| Compound | Space group | System | Method | Remark | Result |
|---|---|---|---|---|---|
| Ca2Au4AgAl3 | C222, no. 21 | Hg_Al center (5-fold site), 1 of 9 replaced | r2SCAN meta-GGA | - | cell parameter a 6.199 Å; lattice constant b 6.117 Å; lattice parameter c 11.02 Å; average bond length at the dopant site (5 nearest neighbors) 2.845 Å; relative change in volume per atom 1.354 % |
| AgCuGeSe3 | Cc, no. 9 | (010)-oriented surface, film 18.1 angstroms in thickness | r2SCAN+D3(BJ) | doubtful: it includes the strain energy of another functional's geometry | specific surface energy 0.50 J m-2 |
| Hf4Zr3C2N5 | Cm, no. 8 | P_C center (next to 3 Hf and 3 Zr), 1 of 6 replaced | r2SCAN meta-GGA | - | cell parameter a 5.661 Å; lattice constant b 3.268 Å; lattice parameter c 18.72 Å; average bond length at the dopant site (6 nearest neighbors) 2.467 Å; relative change in volume per atom 1.953 % |
| TaNiAl2 | P4/mmm, no. 123 | (110)-oriented surface, film 10.0 angstroms in thickness | r2SCAN+rVV10 | - | specific surface energy 2.26 J m-2 |
| K2HOCl | P21/m | - | r2SCAN+D3(BJ) | - | E_form -1.80 eV per atom |
| SmRh2B2C | I4/mmm, no. 139 | (100)-oriented surface, film 3.8 angstroms in thickness | PBEsol+U | doubtful: it includes the strain energy of another functional's geometry | specific surface energy 1.91 J m-2 |
| ZrPdSi | Pnma, no. 62 | - | HSE06 hybrid DFT | - | calculated occupied-unoccupied gap 0.000 eV |
| Ag2HgGeTeS3 | P1 | - | PET-OMAD-S (machine-learned potential) | - | compression modulus 30 GPa |